Calculated properties

compound & symmetry & case & method & result \\
\hline
CsAsF$_6$ & R$\bar{3}$ & gap: G0W0 & the Bethe-Salpeter equation (on r2SCAN's bands) & binding energy of the lowest singlet exciton by the Bethe-Salpeter equation 3.646 eV; height of the first bright exciton above the lowest singlet 1101 meV; total oscillator strength of the first bright exciton 2.03 per nm³; best-polarised oscillator strength of the first bright exciton 3.1 per nm³; height of the lowest singlet exciton above the lowest triplet 418.4 meV \\
CdTi(BO3)2 & R-3 & gap: G0W0 & the Bethe-Salpeter equation (on r2SCAN's bands) & binding energy of the lowest singlet exciton by the Bethe-Salpeter equation 0.886 eV; height of the first bright exciton above the lowest singlet 15 meV; separation of the lowest singlet from the first that isn't dark 15 meV; height of the lowest singlet exciton above the lowest triplet 204.8 meV \\
ZrSeCl3 & P2/c & - & the Bethe-Salpeter equation (on r2SCAN's bands) & binding energy of the lowest singlet exciton by the Bethe-Salpeter equation 1.297 eV; height of the lowest singlet exciton above the lowest triplet 241.4 meV \\
ScI$_3$ & R$\bar{3}$ & gap: HSE06 & the Bethe-Salpeter equation (on r2SCAN's bands) & binding energy of the lowest singlet exciton by the Bethe-Salpeter equation 0.710 eV; height of the first bright exciton above the lowest singlet 47 meV; total oscillator strength of the first bright exciton 0.59 per nm³; best-polarised oscillator strength of the first bright exciton 0.9 per nm³; height of the lowest singlet exciton above the lowest triplet 27.1 meV \\